Simulation summary

Crystal	Symmetry	System	Method	Remark	Principal ¹⁷⁷Hf hyperfine value (smallest in size) [MHz]	Principal ¹⁷⁷Hf hyperfine value (middle in size) [MHz]	Principal ¹⁷⁷Hf hyperfine value (largest in size) [MHz]
monoclinic HfO2	P21/c	Si on Hf's site next to Si on Hf's site, charge +1, spin 1/2, about C1 symmetry, nucleus: Hf with 7 O at 2.01 to 2.27 Å, 2.27 Å from the atom with the most spin	HSE06	the isotropic part lacks core polarization	-20.3	-20.7	-23.5